NaTlO2 (R-3m); r2SCAN; density: 8.02 g/cm³; energy above competing phases: -151 meV/atom; cohesive energy: 3.42 eV/atom
stannite Cu2CdSiTe4 (I-42m); r2SCAN; density: 5.77 g/cm³; energy above competing phases: 7 meV/atom; cohesive energy: 3.06 eV/atom; vs experimental value: density = 5.86 g/cm³ (stannite, 300 K, X-ray)